First-principles data

tetragonal potassium trifluorocobaltate(II) (#123) by DFT-PBEsol -> magnetic moment 0.00 μB/atom
orthorhombic CrBrI2 (#40) by optPBE-vdW (remark: not the ground state) -> magnetic moment 0.75 μB/atom
monoclinic IrMnO4 (#10) by DFT (LDA) -> magnetic moment 0.41 μB/atom
tetragonal ZnFe2Si (#123), +1.5% uniaxial strain along [001] by LDA (VWN) -> magnetic moment 0.33 μB/atom